1. Cs3AuSn4 (Pmmn): PBE density 4.92 g/cc, energy relative to the most stable decomposition products -63 meV atom⁻¹, cohesive energy 2.60 eV per atom
2. AgSeS2 (P2/c): PBE density 3.80 g/cc, energy relative to the most stable decomposition products 127 meV atom⁻¹, cohesive energy 2.72 eV per atom, total density of states (TDOS) at EF 0.10 per eV per atom
3. Na2MnTeO6 (P-31c): r2SCAN density 4.54 g/cc, energy relative to the most stable decomposition products -64 meV atom⁻¹, cohesive energy 4.23 eV per atom
4. Ba3W2O5N2 (I4/mmm): r2SCAN density 8.17 g/cc, cohesive energy 5.99 eV per atom